HISS run on V_O near the a-Al2O3/1L-WSe2 interface, site in the amorphous Al2O3 film, 3.2 Å off interface 1, CN = 4 (Al) (remark: one site in one model; shallow levels aren't counted; includes a wider rearrangement of the stack; the defect moves or rebonds away from this site; a lower structure may be missing) finished: stable charge across the gap of monolayer WSe2 = 2 e
LAK on r2SCAN geometries run on amorphous InGaZnO4 of low density (5.24 g/cm³), Zn atom (bonded to 5 O; 3.82 Å from the defect) at an O vacancy with one H 3.9 Å away (charge -1; as H on metal; the missing O was bonded to 2 In and 1 Ga; the metals nearest to the vacant site are In at 1.6 Å, In at 2.0 Å, In at 2.9 Å, In at 3.5 Å and Ga at 3.5 Å) (remark: such values missed their lab check; a learned potential made the glass; metals trap two of the electrons, and in HSE06 such forms are almost never as stable as charge +1) finished: quadrupole coupling C_Q of ⁶⁷Zn = 8.9 MHz